Calculated properties

Compound; Theory; Result
GaAs doped to 10^16.1 cm⁻³ with carbon and heat-treated at 400 °C following growth at 500 °C in 10^−1 bar of hydrogen with the anion chemical potential a fraction 0.2 of the way from the anion-poor to the anion-rich limit; VASP (PBEsol); "log10 of the p-type carrier density in 1/cm³ 16.50; log10 of the solubility limit in cm⁻³ 10.78; supersaturation Δμ 0.817 eV"
ZnSe, doped with 10^19 cm⁻³ Li, grown at 1000 °C with anion share 1; VASP (PBEsol); "log10 of the p-type carrier density in 1/cm³ 18.70; supersaturation Δμ -0.670 eV"